DFT results

amorphous In2O3, O atom (bonded to 3 In at 2.11 to 2.21 Å), defect-free, quenched sample 1 | r2SCAN with semicore states (remark: such values missed their lab check; a learned potential made the glass) | ¹⁷O quadrupole coupling constant (C_Q) 4.95 MHz
amorphous In-Ga-Zn oxide (In:Ga:Zn = 2:1:1), O atom (neighbours In at 2.06 Å (which has 5 O), In at 2.13 Å (6 O), In at 2.15 Å (5 O); 2.97 Å from the defect) at an O vacancy (charge +2; the missing O was bonded to 1 In and 2 Ga; nearest metals In at 2.1 Å, Ga at 2.6 Å, Ga at 2.7 Å, Zn at 3.2 Å and In at 3.3 Å) | LAK on r2SCAN geometries (remark: such values missed their lab check; a learned potential made the glass; the sign means little, as η is near 1) | ¹⁷O quadrupole coupling constant (C_Q) 4.83 MHz | η (EFG) 0.98
a-InGaZnO₄ (cooling rate 270 K/ps), O atom (bonded to 2 In and 1 Ga; 3.09 Å from the defect) at an O vacancy holding two H (charge +2; as one H on metal and a hydroxyl; the missing O was bonded to 2 In, 1 Ga and 1 Zn; nearest metals Ga at 1.7 Å, Zn at 2.2 Å, In at 2.3 Å, In at 2.3 Å and In at 3.7 Å) | DFT-r2SCAN (remark: such values missed their lab check; a learned potential made the glass) | ¹⁷O quadrupole coupling constant (C_Q) 4.30 MHz | η (EFG) 0.60
amorphous oxide with a metal composition of In:Ga:Zn = 5:1:3, O atom (of a hydroxyl; neighbours Zn at 2.00 Å (which has 3 O), Zn at 2.11 Å (4 O), Zn at 2.16 Å (5 O); H at 0.991 Å; 0.99 Å from the defect) at interstitial H (charge -1; as a hydroxyl; nearest metals Zn at 2.3 Å, Zn at 2.6 Å, Zn at 2.6 Å, In at 2.7 Å and Ga at 3.0 Å) | DFT-r2SCAN (remark: such values missed their lab check; a learned potential made the glass; it may ionize in a larger cell; metals trap two of the electrons, and in HSE06 such forms are almost never as stable as charge +1) | ¹⁷O quadrupole coupling constant (C_Q) -4.68 MHz | η (EFG) 0.32
amorphous Ga2O3, O atom (bonded to 3 Ga; 2.82 Å from the defect) at an O vacancy (charge 0; the missing O was bonded to 3 Ga; nearest metals Ga at 1.5 Å, Ga at 1.7 Å, Ga at 2.0 Å, Ga at 2.8 Å and Ga at 3.1 Å) | HSE06 on r2SCAN geometries (remark: such values missed their lab check; a learned potential made the glass) | ¹⁷O quadrupole coupling constant (C_Q) 3.85 MHz
amorphous In-Ga-Zn oxide (In:Ga:Zn = 2:1:2), O atom (bonded to 3 In; 3.40 Å from the defect) at an O vacancy (charge +2; the missing O was bonded to 2 In, 1 Ga and 1 Zn; nearest metals Zn at 2.0 Å, Ga at 2.4 Å, In at 2.4 Å, In at 2.4 Å and Zn at 3.2 Å) | LAK on r2SCAN geometries (remark: such values missed their lab check; a learned potential made the glass; includes a lasting rearrangement of the glass) | ¹⁷O quadrupole coupling constant (C_Q) 4.39 MHz
amorphous In-Ga-Zn oxide (In:Ga:Zn = 3:1:1), O atom (bonded to 4 In; 3.08 Å from the defect) at an O vacancy holding one H (charge +1; as H on metal; the missing O was bonded to 2 In, 1 Ga and 1 Zn; nearest metals Ga at 1.9 Å, In at 2.4 Å, In at 2.5 Å, Zn at 2.6 Å and In at 3.4 Å) | LAK on r2SCAN geometries (remark: such values missed their lab check; a learned potential made the glass) | ¹⁷O quadrupole coupling constant (C_Q) -1.87 MHz
amorphous In-Ga-Zn oxide (In:Ga:Zn = 1:1:2), O atom (bonded to 3 In and 1 Zn at 2.01 to 2.64 Å), defect-free, quenched sample 5 | r2SCAN with semicore states (remark: such values missed their lab check; a learned potential made the glass) | ¹⁷O quadrupole coupling constant (C_Q) -2.57 MHz
amorphous oxide with a metal composition of In:Ga:Zn = 3:1:2, O atom (bonded to 2 Ga and 1 Zn; 3.63 Å from the defect) at interstitial H (charge -1; as a hydroxyl; nearest metals Zn at 2.2 Å, In at 2.5 Å, In at 2.7 Å, Ga at 3.3 Å and Ga at 3.3 Å) | HSE06 on r2SCAN geometries (remark: such values missed their lab check; a learned potential made the glass; the structure isn't a minimum in HSE06; it may ionize in a larger cell; metals trap two of the electrons, and in HSE06 such forms are almost never as stable as charge +1; includes a lasting rearrangement of the glass; the sign means little, as η is near 1) | ¹⁷O quadrupole coupling constant (C_Q) 6.31 MHz
amorphous In-Ga-Zn oxide (In:Ga:Zn = 5:1:6), O atom (neighbours In at 2.09 Å (which has 4 O), In at 2.31 Å (4 O), In at 2.31 Å (6 O), In at 2.43 Å (6 O); 2.53 Å from the defect) at an O vacancy holding one H (charge +1; as H on metal; the missing O was bonded to 2 In and 2 Zn; nearest metals Zn at 1.9 Å, In at 2.0 Å, In at 2.2 Å, Zn at 2.4 Å and Zn at 3.0 Å) | HSE06 on r2SCAN geometries (remark: such values missed their lab check; a learned potential made the glass; the sign means little, as η is near 1) | ¹⁷O quadrupole coupling constant (C_Q) 2.44 MHz | η (EFG) 0.93
amorphous In-Zn oxide (In:Zn = 1:3), O atom (bonded to 3 In and 1 Zn; to 3 In and 2 Zn without the defect; 2.66 Å from the defect) at an O vacancy holding one H (charge +1; as H on metal; the missing O was bonded to 3 In and 1 Zn; nearest metals Zn at 2.0 Å, In at 2.1 Å, In at 2.2 Å, In at 2.7 Å and Zn at 2.8 Å) | HSE06 on r2SCAN geometries (remark: such values missed their lab check; a learned potential made the glass) | ¹⁷O quadrupole coupling constant (C_Q) 5.87 MHz
amorphous oxide with a metal composition of In:Ga:Zn = 1:4:1, O atom (bonded to 1 In and 2 Ga; 2.47 Å from the defect) at an O vacancy holding two H (charge 0; as two H on metals; the missing O was bonded to 3 Ga; nearest metals Ga at 1.8 Å, Ga at 2.0 Å, Ga at 2.4 Å, Ga at 2.8 Å and Zn at 3.2 Å) | HSE06 on r2SCAN geometries (remark: such values missed their lab check; a learned potential made the glass) | ¹⁷O quadrupole coupling constant (C_Q) 6.42 MHz
amorphous oxide with a metal composition of In:Ga:Zn = 3:2:1, O atom (bonded to 1 In, 2 Ga and 1 Zn; 3.78 Å from the defect) at interstitial H (charge -1; as H on metal; nearest metals In at 1.9 Å, In at 1.9 Å, Zn at 2.7 Å, In at 3.2 Å and In at 3.3 Å) | DFT-r2SCAN (remark: such values missed their lab check; a learned potential made the glass; usually not the lowest form at this charge; the sign means little, as η is near 1) | ¹⁷O quadrupole coupling constant (C_Q) -2.56 MHz | η (EFG) 0.91
amorphous oxide with a metal composition of In:Ga:Zn = 1:3:2, O atom (bonded to 1 In, 1 Ga and 2 Zn; 2.58 Å from the defect) at an O vacancy holding two H (charge 0; as two H on metals; the missing O was bonded to 1 Ga and 3 Zn; nearest metals Ga at 1.8 Å, Zn at 2.0 Å, Zn at 2.2 Å, Zn at 2.2 Å and Ga at 3.0 Å) | LAK on r2SCAN geometries (remark: such values missed their lab check; a learned potential made the glass; the sign means little, as η is near 1) | ¹⁷O quadrupole coupling constant (C_Q) -3.13 MHz
amorphous oxide with a metal composition of In:Ga:Zn = 4:2:3, O atom (bonded to 1 In, 1 Ga and 2 Zn at 1.90 to 2.19 Å), no defects, quench #1 | DFT-r2SCAN (remark: such values missed their lab check; a learned potential made the glass) | ¹⁷O quadrupole coupling constant (C_Q) 2.71 MHz | η (EFG) 0.73
amorphous In-Zn-O with In:Zn = 1:1, O atom (bonded to 2 In and 2 Zn; 2.54 Å from the defect) at an O vacancy holding two H (charge 0; as two H on metals; the missing O was bonded to 2 In and 1 Zn; nearest metals Zn at 1.9 Å, In at 2.0 Å, In at 2.1 Å, In at 3.1 Å and In at 3.4 Å) | DFT-r2SCAN (remark: such values missed their lab check; a learned potential made the glass; includes a lasting rearrangement of the glass) | ¹⁷O quadrupole coupling constant (C_Q) -2.30 MHz | η (EFG) 0.67